{"formula": "(0001) face of hexagonal-phase La2O3 after hydroxylation, with OH at an areal density of 10.0 nm⁻²", "case": "C atom (in C3H8AlO2; bonded to 3 H and C; one of 2 alike) of the adsorbed product of the step O-AlMe(OiPr)* + H2O → O-Al(OH)(OiPr)* + CH4 (earlier: AlMe2(OiPr) monomer binds at O-H and loses Me as CH4), surface coverage 0.83 nm⁻²", "xc": "r2SCAN ΔSCF on r2SCAN+rVV10 geometries", "remark": "not checked against measurements; one of several forms of this termination; the surface is metastable, as it has a lower form; the product may have lower forms; a little less sure, as it converged slowly", "core-level C 1s binding-energy shift (relative to C bonded to 3 H and C in gaseous AlMe2(OiPr)) [eV]": -1.51, "final-state (screening) part of the C 1s shift (relative to C bonded to 3 H and C in gaseous AlMe2(OiPr)) [eV]": -1.15}